Computed values

crystal & symmetry & functional & net magnetization [μB per atom] \\
\hline
CuMgInTe₃ & Cm, No. 8 & HSE06 & 0.0 \\
LaSeF & P6₃/mmc, No. 194 & r²SCAN & 0.0 \\